First-principles data

CuGaI2Br2 [C2] by r²SCAN+rVV10 -> energy spacing of the two uppermost valence bands 0.00 eV